Compound, System, Theory, Remark, F(adsorbate)-Hf(surface) bond distance [Å], H···A distance as acceptor A in O–H···A [Å], Height relative to the topmost heavy atom of the surface before adsorption [Å]
amorphous HfO2 with 6.7 OH groups/nm², "F atom (bonded to Hf of the surface; accepting an H bond from O) of reacted F2 (split into 2 × F (on Hf)), adsorption density 0.84 nm⁻²", r2SCAN+rVV10, "one small patch, and a learned potential made the glass; other products may be lower", 2.01, 1.52, -0.1